DFT results

Compound  Space group  System  Theory  Result
HfNbVTiSi$_8$  Cm  (1+1) SL  DFT (PBEsol)  mean interatomic distance between niobium and its 10 nearest neighbouring atoms 2.678 Å; mean interatomic distance between vanadium and its 10 nearest neighbouring atoms 2.622 Å
Al$_4$PAs$_2$Sb  Amm2  -  HSE06 hybrid DFT  calculated energy band gap 1.3 eV